Simulation summary

When SbCl5 [P63/mmc] is calculated with PBE+D3, the magnetization M is 0.00 μ_B/atom.
When NaInTe2 [I-4m2] is calculated with HSEsol, the calculated smallest direct band-gap energy Eg,dir is 1.57 eV, the calculated density is 4.96 g cm⁻³ and the energy relative to the most stable decomposition products is 77 meV per atom.
When cobalt oxide (CoO) [Pm-3n, no. 223] (double counting: following, kelvin: 600) is calculated with PBEsol+DMFT at 600 K, paramagnetic, the Eg (DMFT, paramagnetic) is 2.7 eV, the largest long-lived local moment along one axis in paramagnetic DMFT is 2.9 Bohr magnetons and the maximum root-mean-square z component of the instantaneous local moment in DMFT is 2.90 Bohr magnetons.
When Tl3CrBrCl4 [C2, no. 5] is calculated with r²SCAN+U+rVV10, the cell volume per atom is 27.9 Å³ per atom.
We ran GGA-PBE on lithium iron sulfide (Li2FeS2) [P2/m, no. 10] and found that its cell volume per atom is 16.1 Å³ per atom.
When intermetallic TiNb [Fd-3m, no. 227] (no spin) is calculated with GGA-PBE, the heat of formation is 0.04 eV/atom.
We ran HSE on ordered ZrBr1.5Cl0.5 [Pm, no. 6] and found that its calculated smallest direct band-gap energy Eg,dir is 0.99 eV.
When intermetallic Zr3In [Pm-3m, no. 221] is calculated with a learned potential, quasi-harmonic to first order, on a structure that the potential relaxed and DFT didn't, the axial thermal expansivity (1/c)(dc/dT) at 300 K from an ML potential is 8.5 ppm/K.
When manganese cobalt silicide (MnCoSi) [P-62m, no. 189] is calculated with r²SCAN, the calculated density is 6.56 g cm⁻³, the energy relative to the most stable decomposition products is 24 meV per atom, the cohesion energy is 4.65 eV/atom and the N(EF) is 0.48 per eV per atom.
We ran HSE on NaH2BCO5 [P-1, no. 2] and found that its calculated smallest direct band-gap energy Eg,dir is 7.29 eV.
When LaPtAsO6 [P312, no. 149] is calculated with r²SCAN, the K0 is 164 GPa.
We ran HSEsol on Rb2CuI3 [Pnma] and found that its cell volume per atom is 38.6 Å³ per atom.
We ran r²SCAN+rVV10 on K3Te2Se [P-62m, no. 189] and found that its magnetization M is 0.00 μ_B/atom.
We ran r²SCAN on NaBaBO3 [C2/m, no. 12] and found that its K0 is 73 GPa.
We ran HSE on Cs3Ca2MgBi3 [Cmme] and found that its calculated electronic band gap is 1.41 eV.
When CsTl4BrF4 [P4mm, no. 99] is calculated with r²SCAN+rVV10, the calculated density is 7.70 g cm⁻³, the energy relative to the most stable decomposition products is 107 meV per atom and the cohesion energy is 3.34 eV/atom.